- BeMnSeTe in No. 156: r²SCAN formation enthalpy -0.60 eV/atom